DFT results

V2TaNbSi4 (Pmmm) | rSCAN | calculated band gap: 0.00 eV
CdGe2SnTe5 (P3m1) | DFT (LDA) | calculated band gap: 0.00 eV
LiAlSn2Sb4 (I-4), at 3 GPa | PBE+D3(BJ) | calculated band gap: 0.39 eV
GaAlInSc2N5 (Cm) | DFT (LDA) | calculated band gap: 1.61 eV
CrCl2 (Pnn2) | PBE0 | calculated band gap: 3.43 eV
SrBa2SO6 (Fm-3m) | PBE0@PBE | calculated band gap: 6.44 eV
Rb2PdCl6 (Fm-3m), on the lattice of Cs2PdCl6 | HSE06@PBE | calculated band gap: 2.68 eV
BaCl2 (Pnma), (001)-plane biaxial strain: -3.6% | DFT (LDA) | calculated band gap: 4.44 eV